Simulation summary

According to scalar-relativistic ωB97M-V, an isolated pair of neutral Na and Hg atoms (lowest electronic state found, relative to the separate atoms) (remark: not checked against measurements) has an interaction energy (1.2 Å apart) of 49.95 eV, an interaction energy (1.3 Å apart) of 33.32 eV, an interaction energy (1.4 Å apart) of 22.57 eV, an interaction energy (1.5 Å apart) of 15.50 eV, an interaction energy (1.6 Å apart) of 10.79 eV and an interaction energy (1.8 Å apart) of 5.373 eV.

According to scalar-relativistic CCSD(T), an isolated neutral Y–Rh atom pair (state: lowest found, energy reference: free atoms) (remark: not checked against measurements; less sure, as one determinant describes the pair poorly) has an interaction energy (0.6 Å apart) of 1440.7 eV, an interaction energy (1.4 Å apart) of 20.91 eV, an interaction energy (1.5 Å apart) of 10.15 eV and an interaction energy (1.6 Å apart) of 3.501 eV.

According to scalar-relativistic CCSD(T), an isolated neutral C–Se atom pair (state: lowest found, energy reference: free atoms) (remark: not checked against measurements) has an interaction energy (0.4 Å apart) of 844.3 eV, an interaction energy (0.45 Å apart) of 603.3 eV, an interaction energy (0.5 Å apart) of 440.9 eV, an interaction energy (0.6 Å apart) of 251.1 eV, an interaction energy (0.7 Å apart) of 152.8 eV and an interaction energy (0.8 Å apart) of 94.59 eV.

At the scalar-relativistic ωB97M-V level, an isolated neutral Sc–Pb atom pair (state: lowest found, energy reference: free atoms) (remark: not checked against measurements) shows an interaction energy (0.3 Å apart) of 9727.4 eV, an interaction energy (0.35 Å apart) of 6533.1 eV, an interaction energy (0.4 Å apart) of 4494.8 eV, an interaction energy (0.45 Å apart) of 3183.2 eV, an interaction energy (0.5 Å apart) of 2323.4 eV and an interaction energy (0.6 Å apart) of 1312.6 eV.

According to scalar-relativistic MP2, an isolated pair of neutral Fe and Ba atoms (lowest electronic state found, relative to the separate atoms) (remark: not checked against measurements) has an interaction energy (0.9 Å apart) of 240.8 eV, an interaction energy (1 Å apart) of 144.0 eV, an interaction energy (1.1 Å apart) of 87.16 eV and an interaction energy (1.2 Å apart) of 52.50 eV.

According to scalar-relativistic r2SCAN, an isolated neutral Si–Au atom pair (state: lowest found, energy reference: free atoms) (remark: not checked against measurements) has an interaction energy (0.6 Å apart) of 884.1 eV, an interaction energy (0.7 Å apart) of 525.7 eV, an interaction energy (0.8 Å apart) of 325.4 eV, an interaction energy (0.9 Å apart) of 202.9 eV, an interaction energy (1 Å apart) of 125.7 eV and an interaction energy (1.1 Å apart) of 78.06 eV.

At the scalar-relativistic PBE0 level, an isolated pair of neutral Ge and Sb atoms (lowest electronic state found, relative to the separate atoms) (remark: not checked against measurements) shows an interaction energy (0.3 Å apart) of 9833.5 eV, an interaction energy (0.35 Å apart) of 6630.3 eV, an interaction energy (0.4 Å apart) of 4685.4 eV, an interaction energy (0.45 Å apart) of 3308.2 eV, an interaction energy (0.5 Å apart) of 2366.3 eV and an interaction energy (0.6 Å apart) of 1313.7 eV.

At the scalar-relativistic CCSD(T) level, an isolated neutral Ca–Cr atom pair (state: lowest found, energy reference: free atoms) (remark: not checked against measurements) shows an interaction energy (1.2 Å apart) of 30.79 eV, an interaction energy (1.3 Å apart) of 20.37 eV, an interaction energy (1.4 Å apart) of 13.65 eV, an interaction energy (1.5 Å apart) of 9.378 eV, an interaction energy (1.6 Å apart) of 6.789 eV and an interaction energy (1.8 Å apart) of 5.216 eV.

According to scalar-relativistic Hartree-Fock, an isolated neutral Ga–In atom pair (state: lowest found, energy reference: free atoms) (remark: not checked against measurements) has an interaction energy (0.3 Å apart) of 9366.4 eV, an interaction energy (0.35 Å apart) of 6275.8 eV, an interaction energy (0.4 Å apart) of 4408.6 eV, an interaction energy (0.45 Å apart) of 3154.1 eV, an interaction energy (0.5 Å apart) of 2241.3 eV and an interaction energy (0.6 Å apart) of 1208.8 eV.

According to scalar-relativistic ωB97M-V, an isolated neutral As–Mo atom pair (state: lowest found, energy reference: free atoms) (remark: not checked against measurements) has an interaction energy (2.2 Å apart) of -2.172 eV.

At the scalar-relativistic r2SCAN level, an isolated neutral Ga–Nb atom pair (state: lowest found, energy reference: free atoms) (remark: not checked against measurements) shows an interaction energy (2.2 Å apart) of -1.421 eV and an interaction energy (2.4 Å apart) of -2.049 eV.

At the scalar-relativistic Hartree-Fock level, an isolated pair of neutral Mg and Te atoms (lowest electronic state found, relative to the separate atoms) (remark: not checked against measurements; the basis may hold a barely bound electron too tightly) shows an interaction energy (0.4 Å apart) of 2241.8 eV.

At the scalar-relativistic r2SCAN level, an isolated neutral Ne–Ti atom pair (state: lowest found, energy reference: free atoms) (remark: not checked against measurements; r2SCAN's free Ti atom has a configuration that isn't the lowest in CCSD(T)) shows an interaction energy (2.2 Å apart) of 0.280 eV, an interaction energy (2.4 Å apart) of 0.136 eV, an interaction energy (2.6 Å apart) of 0.068 eV and an interaction energy (2.8 Å apart) of 0.033 eV.

At the scalar-relativistic LDA level, an isolated neutral Pd–Lu atom pair (state: lowest found, energy reference: free atoms) (remark: not checked against measurements) shows an interaction energy (1.4 Å apart) of 27.53 eV, an interaction energy (1.5 Å apart) of 14.93 eV, an interaction energy (1.6 Å apart) of 7.016 eV, an interaction energy (1.8 Å apart) of -0.927 eV, an interaction energy (2 Å apart) of -3.789 eV and an interaction energy (2.2 Å apart) of -4.577 eV.

According to scalar-relativistic PBE0, the isolated neutral Zn–Zn diatomic system (state: lowest found, energy reference: free atoms) (remark: not checked against measurements) has an interaction energy (1.2 Å apart) of 39.99 eV, an interaction energy (1.3 Å apart) of 25.96 eV, an interaction energy (1.4 Å apart) of 17.25 eV, an interaction energy (1.5 Å apart) of 11.51 eV, an interaction energy (1.6 Å apart) of 7.760 eV and an interaction energy (1.8 Å apart) of 3.594 eV.

According to scalar-relativistic Hartree-Fock, an isolated neutral Mn–Rh atom pair (state: lowest found, energy reference: free atoms) (remark: not checked against measurements) has an interaction energy (1.2 Å apart) of 46.10 eV, an interaction energy (1.3 Å apart) of 31.05 eV, an interaction energy (1.4 Å apart) of 21.38 eV, an interaction energy (1.5 Å apart) of 14.73 eV, an interaction energy (1.6 Å apart) of 10.24 eV and an interaction energy (1.8 Å apart) of 5.119 eV.

According to scalar-relativistic PBE0, an isolated neutral Fe–Kr atom pair (state: lowest found, energy reference: free atoms) (remark: not checked against measurements) has an interaction energy (0.6 Å apart) of 858.6 eV, an interaction energy (0.7 Å apart) of 505.3 eV, an interaction energy (0.8 Å apart) of 301.2 eV, an interaction energy (0.9 Å apart) of 180.7 eV, an interaction energy (1 Å apart) of 113.5 eV and an interaction energy (1.1 Å apart) of 72.52 eV.

According to scalar-relativistic Hartree-Fock, an isolated pair of neutral Fe and Se atoms (lowest electronic state found, relative to the separate atoms) (remark: not checked against measurements) has an interaction energy (2 Å apart) of 0.119 eV.

At the scalar-relativistic LDA level, an isolated neutral Br–Te atom pair (state: lowest found, energy reference: free atoms) (remark: not checked against measurements) shows an interaction energy (0.3 Å apart) of 10688.9 eV, an interaction energy (0.35 Å apart) of 7282.6 eV, an interaction energy (0.4 Å apart) of 5093.0 eV, an interaction energy (0.45 Å apart) of 3590.4 eV, an interaction energy (0.5 Å apart) of 2615.3 eV and an interaction energy (0.6 Å apart) of 1496.1 eV.

According to scalar-relativistic r2SCAN, an isolated pair of neutral Ti and As atoms (lowest electronic state found, relative to the separate atoms) (remark: not checked against measurements; r2SCAN's free Ti atom has a configuration that isn't the lowest in CCSD(T)) has an interaction energy (1.5 Å apart) of 10.21 eV, an interaction energy (1.6 Å apart) of 5.635 eV, an interaction energy (1.8 Å apart) of 0.163 eV and an interaction energy (2 Å apart) of -1.971 eV.

According to scalar-relativistic MP2, an isolated pair of neutral B and C atoms (lowest electronic state found, relative to the separate atoms) (remark: not checked against measurements; less sure, as one determinant describes the pair poorly) has an interaction energy (0.8 Å apart) of 20.23 eV.

At the scalar-relativistic LDA level, an isolated neutral K–Tl atom pair (state: lowest found, energy reference: free atoms) (remark: not checked against measurements; lacks spin-orbit coupling, which matters here) shows an interaction energy (2.8 Å apart) of -0.391 eV and an interaction energy (3 Å apart) of -0.618 eV.

At the scalar-relativistic PBE0 level, an isolated pair of neutral Se and Sn atoms (lowest electronic state found, relative to the separate atoms) (remark: not checked against measurements) shows an interaction energy (2.2 Å apart) of -4.381 eV.

According to scalar-relativistic MP2, an isolated neutral Ga–Hg atom pair (state: lowest found, energy reference: free atoms) (remark: not checked against measurements) has an interaction energy (0.8 Å apart) of 527.1 eV, an interaction energy (0.9 Å apart) of 327.5 eV, an interaction energy (1 Å apart) of 207.7 eV, an interaction energy (1.1 Å apart) of 131.3 eV, an interaction energy (1.2 Å apart) of 83.47 eV and an interaction energy (1.3 Å apart) of 53.31 eV.

At the scalar-relativistic r2SCAN level, an isolated pair of neutral Nb and Hf atoms (lowest electronic state found, relative to the separate atoms) (remark: not checked against measurements; lacks spin-orbit coupling, which matters here) shows an interaction energy (1.8 Å apart) of 0.169 eV, an interaction energy (2 Å apart) of -2.322 eV and an interaction energy (2.2 Å apart) of -2.871 eV.

At the scalar-relativistic ωB97M-V level, an isolated pair of neutral H and Zn atoms (lowest electronic state found, relative to the separate atoms) (remark: not checked against measurements) shows an interaction energy (0.05 Å apart) of 5920.8 eV, an interaction energy (0.07 Å apart) of 3725.5 eV, an interaction energy (0.1 Å apart) of 2193.7 eV, an interaction energy (0.125 Å apart) of 1540.1 eV, an interaction energy (0.15 Å apart) of 1132.6 eV and an interaction energy (0.2 Å apart) of 660.2 eV.

At the scalar-relativistic ωB97M-V level, an isolated neutral S–Ba atom pair (state: lowest found, energy reference: free atoms) (remark: not checked against measurements) shows an interaction energy (0.6 Å apart) of 920.4 eV, an interaction energy (0.7 Å apart) of 556.0 eV, an interaction energy (0.8 Å apart) of 358.8 eV, an interaction energy (0.9 Å apart) of 244.4 eV, an interaction energy (1 Å apart) of 167.7 eV and an interaction energy (1.1 Å apart) of 115.4 eV.

According to scalar-relativistic CCSD(T), an isolated neutral Be–Ir atom pair (state: lowest found, energy reference: free atoms) (remark: not checked against measurements; lacks spin-orbit coupling, which matters here) has an interaction energy (0.7 Å apart) of 159.7 eV, an interaction energy (0.8 Å apart) of 94.82 eV, an interaction energy (0.9 Å apart) of 56.85 eV, an interaction energy (1 Å apart) of 34.35 eV, an interaction energy (1.1 Å apart) of 20.85 eV and an interaction energy (1.2 Å apart) of 12.55 eV.

According to scalar-relativistic MP2, an isolated neutral Be–Ti atom pair (state: lowest found, energy reference: free atoms) (remark: not checked against measurements) has an interaction energy (0.3 Å apart) of 876.3 eV, an interaction energy (0.35 Å apart) of 602.6 eV, an interaction energy (0.4 Å apart) of 429.6 eV, an interaction energy (0.45 Å apart) of 316.9 eV, an interaction energy (0.5 Å apart) of 240.6 eV and an interaction energy (0.6 Å apart) of 146.2 eV.

According to scalar-relativistic r2SCAN, an isolated neutral Al–Kr atom pair (state: lowest found, energy reference: free atoms) (remark: not checked against measurements) has an interaction energy (0.5 Å apart) of 978.9 eV, an interaction energy (0.6 Å apart) of 563.0 eV, an interaction energy (0.7 Å apart) of 333.3 eV, an interaction energy (0.8 Å apart) of 210.5 eV, an interaction energy (0.9 Å apart) of 141.0 eV and an interaction energy (1 Å apart) of 97.93 eV.

According to scalar-relativistic r2SCAN, an isolated neutral V–Cs atom pair (state: lowest found, energy reference: free atoms) (remark: not checked against measurements; r2SCAN's free V atom has a configuration that isn't the lowest in CCSD(T)) has an interaction energy (1 Å apart) of 177.1 eV, an interaction energy (1.1 Å apart) of 116.5 eV, an interaction energy (1.2 Å apart) of 78.48 eV, an interaction energy (1.3 Å apart) of 53.34 eV, an interaction energy (1.4 Å apart) of 35.99 eV and an interaction energy (1.5 Å apart) of 24.35 eV.

At the scalar-relativistic LDA level, an isolated pair of neutral Sb and Xe atoms (lowest electronic state found, relative to the separate atoms) (remark: not checked against measurements) shows an interaction energy (1.4 Å apart) of 69.60 eV, an interaction energy (1.5 Å apart) of 49.02 eV, an interaction energy (1.6 Å apart) of 34.50 eV, an interaction energy (1.8 Å apart) of 16.88 eV, an interaction energy (2 Å apart) of 8.091 eV and an interaction energy (2.2 Å apart) of 3.826 eV.